First-principles data

Compound & Symmetry & System & Functional & Remark & Result \\
\hline
interstitial H in amorphous In-Ga-Sn-Zn oxide (In:Ga:Sn:Zn = 2:1:1:2) & - & mean across samples & HISS & a learned potential made the glass; not checked against measurements & transition level below conduction band (+1/-1, between each charge's most stable site, counting only the hydride at -1) -0.73 eV \\
gaseous AlCl2(SMe) & - & name: dichloro(methanethiolato)aluminium & binary-encounter-Bethe (BEB) theory on G0W0 levels//ωB97X-D3(BJ) & not checked against measurements & total electron-impact ionization cross section at 70 eV 16.3 Å²; total electron-impact ionization cross section at 100 eV 15.4 Å²; total electron-impact ionization cross section at 200 eV 11.7 Å²; total electron-impact ionization cross section at 500 eV 6.59 Å²; total electron-impact ionization cross section at 1000 eV 3.93 Å² \\
(-111) facet of monoclinic HfO$_2$, bare before replacement of O by 2 Br at 0.8 nm⁻² & - & recoil ejection of HfBr from the surface, 20.61 eV recoil along the outward surface normal applied to HfBr as a unit, bridging ligands included, 6 Hf-O and 1 Br-Hf surface bonds, Hf 2.67 Å beneath the topmost atom, 1.31 nm² supercell, T = 0 K, single MD trajectory, fragment taken as the kicked atoms with any ligands carried along, less any that detached & r2SCAN molecular dynamics & - & kinetic energy of the departing fragment along the normal (at 120.48 fs) 6.35 eV; kinetic energy of the departing fragment along the normal (at 143.96 fs) 5.28 eV; kinetic energy of the departing fragment along the normal (at 170.73 fs) 4.33 eV; kinetic energy of the departing fragment along the normal (at 199.67 fs) 3.62 eV; kinetic energy of the departing fragment along the normal (at 229.71 fs) 3.21 eV; kinetic energy of the departing fragment along the normal (at 262.84 fs) 3.43 eV \\
BN & F-43m & interstitial Mg, charge +2 & r2SCAN + T-matrix & not checked against measurements; the defect's scattering is probably a little low; a charged defect's resonance can depend on the cell's size & lowest resonant phonon-scattering frequency (sharp or broad, from the scattering phase shifts) 9.3 THz \\
aqueous reaction of water with the Y$_2$O$_3$ model cluster YCl$_2$(H$_2$O)-OY(OH)$_2$(H$_2$O) that breaks the Y–O bond & - & microsolvated by 3 additional waters, hydrolysis in pure water & r2SCAN-D4/SMD//B3LYP-D4 & this method missed its lab check; includes the metal's uptake of water; the metal may hold too few waters; forms with a further bridge, which can be much lower, were left out & Gibbs energy of the reactant complex relative to the separated reactants (25 °C) -105.1 kJ/mol \\
luzonite Ga3AlAs4 & P-43m & H on As's site, an ordered alloy & HSE & a further charge may be stable & highest stable charge 2 e; lowest stable charge -2 e \\
amorphous Ta2O5 & - & one Kr atom, at one cell's bottleneck, in a ring of 6 Ta and 6 O atoms, centred 1.27 Å from the nearest atom of the undisturbed glass, closest contact Kr to O 2.65 Å & r2SCAN+rVV10 & not checked against measurements; a learned potential made the glass; bonds of the glass change & barrier to permeation (highest point of the easiest path through the glass, relative to the free gas) 3.84 eV; barrier to diffusion (highest point of the easiest path through the glass, relative to the lowest site) 4.20 eV; zero-point correction to the barrier to permeation 0.03 eV \\
Ge dangling bond backed by two Si and one Ge near the interface of SiO$_2$ on relaxed Si$_{0.5}$Ge$_{0.5}$(001) & - & 0.5 Å into the Si0.5Ge0.5 from interface 2, total charge 0, reaction: Ge-H + NH3 → Ge-NH2 + H2 & r2SCAN+rVV10 + transition-state theory with a kT/h prefactor & one path at one site in one model; an end point may not be fully relaxed; not checked against measurements & log10 of the zero-point-corrected reverse rate per second (at 125 °C) 10.3; log10 of the zero-point-corrected reverse rate per second (at 400 °C) 11.6 \\
Si nitride Si-N scission by H$_3$PO$_4$ (Si(OH)$_3$-N(SiH$_3$)$_2$ cluster, aqueous phase) & - & explicit solvation by 3 further H2O, 1 mol dm⁻³ etchant, by an associative mechanism & LC-ωPBE-D3(BJ)/SMD//B3LYP-D4 & this method missed its lab check & Gibbs energy of the reactant complex relative to the separated reactants (25 °C) 15.3 kJ/mol \\
single Ni interstitial in amorphous SiOₓ, x = 1.75 & - & q = +2, E$_F$ = E$_g$/2 above the VBM, average of the lowest-energy sites of all cells & PBEsol on r2SCAN geometries & not checked against measurements; the glass is a bond-switching model & solution energy (against bulk Ni) 6.11 eV; solution energy (against a free Ni atom) 0.65 eV \\
a single Co adatom on Pt(111) under 1.5% of biaxial compression & - & - & transition-state theory on RPBE with r2SCAN+rVV10's prefactor & not checked against measurements; only a scale, as the barrier is under 3 kT & rate per path of hopping in the easiest direction (400 °C) 1.1e+11 s⁻¹ \\
hydroxylated (0001) surface of α-Al$_2$O$_3$ with a bridging OH density of 15.3 nm⁻² & - & C atom (in C2CoO2; bonded to O and Co; one of 2 alike) of the adsorbed product of the step O-H* + CoCp(CO)2 → O-Co(CO)2* + CpH, coverage = 0.73/nm2 & r2SCAN ΔSCF on r2SCAN+rVV10 geometries & its lab check passed, but had no case like this; the product may have lower forms; less sure, as electrons probably drifted into a level that the hole pulls down & core-level C 1s binding energy (from the vacuum level of the adsorbate-free surface, calibrated to one measured line) 291.38 eV \\
vacant O site near the boundary between HfO$_2$/SiO$_2$ and a Si$_{0.75}$Ge$_{0.25}$(001) layer constrained to the in-plane Si lattice constant & - & d = 2.5 Å from interface 1 (upper Si$_{0.75}$Ge$_{0.25}$(001)/a-SiO$_2$ interface) into amorphous SiO$_2$, coordinated by 2 Si & r²SCAN & one site in one model; the same calculation in HSE06 missed its lab check & effective correlation energy U (charge +1) -2.01 eV \\
GaN & - & $\mathrm{Be_{Ga}}$-$\mathrm{F_{i}}$ pair, charge -1, spin 1/2, about Cs symmetry, nucleus: N with 4 Ga at 1.92 to 1.97 Å, 2.75 Å from the atom with the most spin, mean of 2 alike & HSE & - & isotropic ¹⁴N hyperfine coupling a 2.82 MHz; axial ¹⁴N hyperfine coupling b (A∥ = a + 2b) 1.20 MHz; quadrupole coupling eQVzz/h of ¹⁴N -0.67 MHz; field-gradient asymmetry η 0.19; net spin on the atom (in its Voronoi cell) 0.017 electrons; net s spin on the atom (in its PAW sphere) 0.001 electrons \\
antipolar Pbca phase of HfO$_2$ with Sc and V substituted on 9.38% and 9.38% of the cation sites, respectively & - & 0 GPa, Hf$_{26}$Sc$_3$V$_3$O$_{64}$ quasirandom supercell, single configuration & r²SCAN & not checked against measurements & shortest edge of the pseudocubic cell 4.967 Å; middle edge of the pseudocubic cell 5.038 Å; longest edge of the pseudocubic cell 5.197 Å \\
Si & - & $\mathrm{In_{Si}}$-$\mathrm{Pt_{Si}}$ pair, spin magnetic moments of 0 and 1 μB in charge states +1 and 0, respectively & r²SCAN & - & mass-weighted displacement ΔQ between the charge states (+1/0) 2.63 amu^½ Å; largest displacement of an atom between the charge states (+1/0) 0.14 Å \\
tetragonal CuAl$_2$ & No. 140 & (001) cleavage, C16 structure, cut between atomic planes 1.20 Å apart, with Cu outermost on one side and Al on the other & r²SCAN & - & traction (at a rigid opening of 1.05 Å) 14.5 GPa; traction (at a rigid opening of 1.4 Å) 11.5 GPa; traction (at a rigid opening of 1.9 Å) 7.52 GPa; traction (at a rigid opening of 2.6 Å) 3.53 GPa; traction (at a rigid opening of 3.6 Å) 1.04 GPa \\
bare Ru(0001) & - & band of the skeletal bend at N bonded to two C and two Ru (mixed with the skeletal bend at Ru bonded to N and 9 Ru; torsion of CH3 bonded to N; the lower in wavenumber of 2 such; one mode per cell) at the reacting site after the step Ta(NMe2)5 → Ta(NMe2)4* + NMe2*, 1.0 nm² cell & rev-vdW-DF2 & not checked against measurements; the product may have lower forms & infrared intensity (per cell, field normal to the surface) 0.7 km/mol \\
reaction PtCl2(CO)2* → PtCl2(CO)* + CO* on Si-terminated PtSi(011) (axes b < a < c) precovered with 15.8 Si per nm² & - & A = 1.58 nm² & r2SCAN+rVV10//rev-vdW-DF2 & the same calculation in rev-vdW-DF2 missed its lab check on clean surfaces' barriers; the search may have missed a lower arrangement of the layer; only an estimate, as no saddle converged; the clean surface's value is doubtful & energy of the transition state less that on the clean surface, both relative to the gas 1.01 eV \\
4H-SiC & - & $\mathrm{Mg_{Si}}$-$\mathrm{Si_{C}}$ pair, hexagonal (h) Si site and quasicubic (k) C site, spin moment 2 μB (q = +2) and 1 μB (q = +1), metastable at q = +2 & HSE & it has rearranged away from the named sites; one charge is never the lowest (negative U) & transition level above valence band (+2/+1) 0.81 eV; transition level below conduction band (+2/+1) 2.33 eV \\
slab model of the tetragonal HfO$_2$ (101) surface (P42/nmc, free-standing, 6 cation layers) & - & a × b × c = 3.6 × 3.6 × 5.2 Å for indexing, 2 H$_2$O on each face, 2 Y_Hf and 1 V_O in a 45 Å² surface cell, dopants in the central cation layers & r2SCAN on r2SCAN+rVV10 geometries & not checked against measurements; the doped film is only metastable; sensitive to the arrangement of H; its sign can depend on which middle layer the dopants took & change on doping in the vacuum-level step (face with the higher vacuum level before doping minus face with the lower vacuum level before doping) 0.89 eV \\
the reaction Co(acac)* + H* → Co* + Hacac* on Co/Si-terminated CoSi2(110) & - & Hacac: acetylacetone (enol), acac: acetylacetonate & harmonic transition-state theory on r2SCAN+rVV10//rev-vdW-DF2 & the same calculation in rev-vdW-DF2 missed its lab check on barriers; the saddle is only one stage's, and another may be higher; DFT didn't follow the whole path & log10 of the forward rate constant in s⁻¹ (200 °C, per site at unit coverages) -3.2; log10 of the forward rate constant in s⁻¹ (300 °C, per site at unit coverages) -0.4; log10 of the forward rate constant in s⁻¹ (400 °C, per site at unit coverages) 1.7; log10 of the backward rate constant in s⁻¹ (300 °C, per site at unit coverages) -0.8 \\
Os-doped 2H-WSe$_2$ (P63/mmc) with 4.17% of W sites substituted (6.7×10²⁰ cm⁻³) & - & bulk vdW solid, neutral dopant array, undoped-host lattice parameters from r2SCAN+rVV10, site point group mm2, SOC off & LAK on r2SCAN+rVV10 geometries & not checked against measurements & calculated mean energy of the impurity band in the gap (above the valence band edge) 0.52 eV; calculated bottom of the impurity band in the gap (above the valence band edge) 0.39 eV; calculated top of the impurity band in the gap (above the valence band edge) 0.59 eV; filling of the impurity band in the gap 100 %; share on Os of the impurity band in the gap 22 %; share on Os's neighbors of the impurity band in the gap 11 % \\
α-Ga$_2$O$_3$ & No. 167 & $\mathrm{Na_{Ga}}$ & DD-RSH-CAM & this charge state isn't settled & distance from the Na atom to its nearest neighbour, O (charge +4) 2.04 Å; displacement of the Na atom from the lattice site (charge +4) 0.41 Å \\
baddeleyite (ZrO$_2$) & - & $\mathrm{Ir_{Zr}}$, charge 0, spin 1/2, about C1 symmetry, nucleus: Zr with 7 O at 2.06 to 2.32 Å, 3.36 Å from the atom with the most spin & r2SCAN on HSE06 geometries & hardly checked against measurements for such a metal; the isotropic part lacks core polarization; in a test radical the isotropic part was over 25% off the all-electron value & axial ⁹¹Zr hyperfine coupling b (A∥ = a + 2b) -1.07 MHz \\
reactant complex (RC) for the ligand-exchange reaction TiH$_2$I$_2$ + BH$_3$ → TiH$_3$I + BH$_2$I in the gas phase & - & spin multiplicity 1 & ωB97X-D3(BJ) & - & B-I distance (bond that the reaction forms) 3.99 Å; B-I Mayer bond order (bond that the reaction forms) 0.00 \\
a free-standing (0001) film of 4 cation layers cut from hexagonal (P-3m1) La2O3 & - & indexed on a 3.9 × 3.9 × 6.1 Å cell, 2×2 cell, with 1 H2O taken up on each face per 53 Å² cell & one-shot HSE06 on r2SCAN+rVV10 orbitals and geometries & not checked against measurements; it may have no barrier to the lower form; only metastable & energy relative to the bulk hexagonal (P-3m1) phase and free H2O at 0 K 197.4 meV per cation \\
aqueous oxidation of the Ge-Ge bond of GeH-Ge at a corner of a ten-atom cage cut from germanium and capped with H, as on a (111) face (a cluster model of germanium) by H2O2 & - & one-step oxidation, [etchant] = 1 M, 3 extra explicit H2O & PBE0-D3(BJ)/SMD//B3LYP-D4 & this method missed its lab check; B3LYP-D4 and ωB97M-V disagree, so the saddle may be misplaced; ωB97M-V's barriers for Ge and SiGe are far above those from measured etch rates & Gibbs energy barrier at 25 °C (largest rise from the reactants or any minimum reached first) 149.3 kJ/mol; log10 of the Eyring rate per bond in s⁻¹ (25 °C, 1 mol/L of etchant) -13.4 \\
trigonal Ta$_2$N & No. 162 & $\mathrm{C_{i}}$, C kicks out one N and occupies its site, CH$_4$ and H$_2$ partial pressures of 1 bar each, neglecting compound formation & r²SCAN & not checked against measurements; the lowest interstitial has a host atom off its site, which may take a high barrier to reach; in the undisturbed crystal it would dissolve less, bind to vacancies more strongly and perhaps move faster; beyond the dilute limit, so only a formal value & log10 of the solubility in C atoms per host atom (400 °C) 0.6; log10 of the solubility in C atoms per host atom (800 °C) 2.6 \\
the aqueous oxidation of the Ge-Si bond of Ge(SiH3)2(OH)-SiH3 (a cluster model of SiGe) by H2SO5 & - & 3 further explicit waters, etchant at 1 mol/L, its parts already together, one-step oxidation & r2SCAN-D4/SMD//B3LYP-D4 & this method missed its lab check; ωB97M-V's barriers for Ge and SiGe are far above those from measured etch rates & Gibbs energy barrier at 25 °C (largest rise from the reactants or any minimum reached first) 48.3 kJ/mol; log10 of the Eyring rate per bond in s⁻¹ (25 °C, 1 mol/L of preassociated etchant) 4.3 \\
cubic ZnS & - & diffusion of interstitial Cl, path: the lowest for long-range travel, charge +1 & GGA-PBEsol & not checked against measurements & migration barrier 0.66 eV \\
clean Rh(111) & - & ordered monolayer of the phosphonic acid C12H11O3P (R-PO(OH)2 → RPO3H* + ½ H2, R = biphenyl-4-yl), coverage 3.22 molecules nm⁻², 1 per surface cell & BEEF-vdW on rev-vdW-DF2 geometries & not checked against measurements & reaction energy per molecule (from the uncoated surface and the gas, negative if favourable) -1.56 eV; work function of the uncoated surface 5.37 eV \\